Simulation summary

| Compound | Case | Theory | Remark | Core-level Cu 2p3/2 binding energy (from the Fermi level, calibrated to one measured line) [eV] | Core-level Cu 2p3/2 binding-energy shift (relative to the substrate's own line) [eV] |
|---|---|---|---|---|---|
| uncovered (111) face of copper | surface Cu atom (bonded to 9 Cu, and to O of the adsorbate; 0.1 Å above the adsorbate-free surface's top heavy atom; one of 6 alike) beside intact adsorbed RuO4, adsorbate coverage of 1.14 per nm² | PBEsol ΔSCF on r2SCAN+rVV10 geometries | its lab check passed, but had no case like this | 932.43 | -0.38 |